Crystal	Symmetry	System	Functional	Longest distance from Pd to its first shell of neighbours [Å]	Strain normal to the (001) plane [%]
Ba2Pt5Pd5	#65	under biaxial strain of -0.75% in the (001) plane	PBEsol	2.706	0.565